Formula  Symmetry  Method  Interband ε2 (3 eV)  Interband ε2 (5 eV)
MgRh3Si7  R-3c  r²SCAN  20  15